crystal; symmetry; case; method; remark; CBM effective mass [m_e]
Sc5InAlN7; Cm; -; GGA-PBEsol; doubtful; 0.41
AlB3N4; Imm2; at a pressure of 6 GPa; PBEsol+D3(BJ); -; 0.42
Al5C3N; P6_3mc; -; GGA-PBE; -; 0.34
ScAgF4; R-3m; -; GGA-PBE; -; 0.66